DFT results

Crystal  Symmetry  Method  Remark  Average high-frequency dielectric constant  Direction-averaged n(0)  measured
CaC2  I4/mmm  DFT (PBEsol)  -  4.184  2.046  refractive index 1.75
hafnium tin nitride (HfSn₅N₈)  R3̄m, no. 166  AK13  doubtful  7.189  2.681  -
BaSrCa₂Sb₂O  I4mm, no. 107  AK13  -  6.816  2.611  -
zinc blende tin carbide  F4̄3m, no. 216  DFT (PBEsol)  doubtful  10.32  3.212  -